monoclinic Al<sub>3</sub>LuSe<sub>6</sub> in C2/m | r2SCAN+rVV10 | formation enthalpy: -1.23 eV per atom
hexagonal AlNiPu in P-62m | r²SCAN | largest local moment: 4.67 μ_B | saturation magnetisation μ_0M_s: 0.00 T | absolute value of the spin polarization at E<sub>F</sub>: 0.0 % | magnetic energy difference ΔE = E<sub>other</sub> − E<sub>FM</sub> (lowest-energy other order): -81 meV per magnetic atom
monoclinic KNbO<sub>8</sub>P<sub>2</sub> in C2/m | r²SCAN | bulk modulus B<sub>0</sub>: 33 GPa
trigonal O<sub>12</sub>Re<sub>3</sub>Ru in P321 | r²SCAN | largest local moment: 0.63 μ_B | saturation magnetisation μ_0M_s: 0.00 T | magnetic energy difference ΔE = E<sub>other</sub> − E<sub>FM</sub> (lowest-energy other order): -7.6 meV per magnetic atom
rhombohedral F<sub>6</sub>LiTa in R-3 | r²SCAN | net spin moment: 0.00 Bohr magnetons per atom
tetragonal Al<sub>7</sub>MoPt<sub>2</sub> in P4mm | r²SCAN | density: 6.86 g/cm^3 | energy above the convex hull of competing phases: 96 meV atom⁻¹ | cohesive energy per atom: 4.84 eV per atom | density of states at the Fermi level: 0.35 per eV per atom
tetragonal HgIn<sub>2</sub>SiTe<sub>4</sub> in I-42m | HSE | calculated smallest direct band-gap energy E<sub>g</sub>,dir: 0.39 eV | density: 6.36 g/cm^3 | energy above the convex hull of competing phases: 177 meV atom⁻¹
orthorhombic AlBa<sub>2</sub>LiSi<sub>2</sub> in Pmm2 | r²SCAN | net spin moment: 0.00 Bohr magnetons per atom